First-principles data

| crystal | system | theory | remark | result |
|---|---|---|---|---|
| gaseous Sn(OAc)2⁻ | doublet, rearranged, anion of: bis(acetato)tin | ωB97X-D3(BJ) | - | shortest Sn-O distance 2.181 Å |
| gas-phase reaction [AgI]2 → 2 AgI | - | a collision-limit estimate on CCSD(T)//PBE0-D3(BJ) | not checked against measurements | log10 of an upper bound on the high-pressure rate constant in s⁻¹ (200 °C) -4.4; log10 of an upper bound on the high-pressure rate constant in s⁻¹ (300 °C) -0.6; log10 of an upper bound on the high-pressure rate constant in s⁻¹ (400 °C) 2.0 |
| gas-phase reaction HfCp2(NH2)2 → HfCp2(NH2) + NH2 | - | ωB97M(2)//PBE0-D3(BJ) | not checked against measurements | bond dissociation enthalpy at 298 K 366.6 kJ/mol |
| α-cristobalite SiO2(101) surface with 4.9 single silanols/nm² | etch step (*O)SiF3 + CH2F2(g) → *OCH2F + SiF4(g) (CH2F2 breaking the last Si-O back bond; once the site has reacted with 2 HF), lateral cell size: 1.63 nm² | HSE06-D3(BJ)//r2SCAN+rVV10 | r2SCAN+rVV10 missed its lab check on barriers | activation barrier (from the adsorbed state) 2.73 eV; transition-state energy (relative to the separated reactants) 2.39 eV; reverse barrier (from the adsorbed products) 2.77 eV |
| cluster of 4 Pd atoms on Si(111) with each top Si atom bonded to one CH3 | most favorable lying-down configuration | r2SCAN+rVV10 | the flat form isn't level | shortest Pd-Pd distance within the cluster 2.58 Å; shortest distance to a surface H atom 1.89 Å; net Bader charge on the cluster 0.00 e; net Hirshfeld spin moment on the cluster 0.0 μB; adhesion energy against the free cluster frozen in this shape (positive if bound) 0.98 eV |
| Pd_4 on clean W-terminated WC(0001) | lowest-energy isomer identified, without surface reaction | r2SCAN+rVV10 | this method missed its lab check; a larger cell may hold a lower, longer shape | binding energy per atom against isolated adatoms (positive if bound) 0.11 eV; energy to detach one atom as an isolated adatom 0.16 eV; binding energy per atom against free atoms (positive if bound) 4.97 eV; energy to split into adsorbed clusters of 2 and 2 atoms 0.27 eV |
| gas-phase dissociation AlH3(OMe2)⁻ (in loosely held pieces) → AlH2(OMe2)⁻ (as loosely held pieces) + H | - | ωB97M-V//ωB97X-D3(BJ) | not checked against measurements; the ion is at best metastable; a dipole-bound anion wouldn't show in this basis | dissociation energy at 0 K 2.75 eV |
| ferroelectric orthorhombic HfO2 | point defect Vac_O, charge +1, spin 1/2, on the O site with 3 Hf at a mean 2.10 Å, about C1 symmetry, nucleus: Hf with 6 O at 2.01 to 2.22 Å, 3.95 Å from the atom with the most spin | HSE06 hybrid DFT | hardly checked against measurements for such a metal; the electron may be partly the host's own; the orbital term is left out, and may be large; the isotropic part lacks core polarization | principal ¹⁷⁷Hf hyperfine value (smallest in size) 46.4 MHz; principal ¹⁷⁷Hf hyperfine value (middle in size) 48.1 MHz; principal ¹⁷⁷Hf hyperfine value (largest in size) 69.6 MHz |